{"compound": "HfO2", "space_group": "Pca2_1, No. 29", "system": "Al_Hf–Y_Hf complex, charge -1, spin 1/2, about C1 symmetry, nucleus: O with 2 Hf at 2.05 to 2.09 Å and 1 Y at 2.13 Å, 2.93 Å from the atom with the most spin", "method": "DD-PBE0 on HSE06 geometries", "remark": "this charge is never the stable one; the electron may be partly the host's own", "¹⁷O A_iso [MHz]": -3.36, "anisotropic ¹⁷O hyperfine coupling constant b (A∥ = a + 2b) [MHz]": -3.36, "site spin magnetisation (Voronoi-cell integration) [electrons]": 0.018}
{"compound": "corundum (Al2O3)", "system": "Os_Al, charge +3, spin 1, about C1 symmetry, nucleus: O with 3 Al at 1.92 to 2.13 Å and 1 Os at 1.96 Å, 1.96 Å from the atom with the most spin", "method": "hybrid DFT (HSE06)", "¹⁷O A_iso [MHz]": -3.40, "anisotropic ¹⁷O hyperfine coupling constant b (A∥ = a + 2b) [MHz]": 4.34, "¹⁷O nuclear quadrupole coupling e²Qq/h [MHz]": -3.66, "asymmetry of the EFG tensor": 0.86, "site spin magnetisation (Voronoi-cell integration) [electrons]": 0.092, "atomic s spin population ρ_s (PAW sphere) [electrons]": 0.001}
{"compound": "monoclinic ZrO2", "system": "Nb_Zr–H_i complex, charge -1, spin 1/2, about C1 symmetry, nucleus: O with 3 Zr at 2.09 to 2.25 Å, 1 H at 2.16 Å and 1 Nb at 2.18 Å, 2.18 Å from the atom with the most spin", "method": "DD-PBE0 on HSE06 geometries", "¹⁷O A_iso [MHz]": 3.58, "anisotropic ¹⁷O hyperfine coupling constant b (A∥ = a + 2b) [MHz]": -2.89, "¹⁷O nuclear quadrupole coupling e²Qq/h [MHz]": -1.44, "site spin magnetisation (Voronoi-cell integration) [electrons]": 0.025}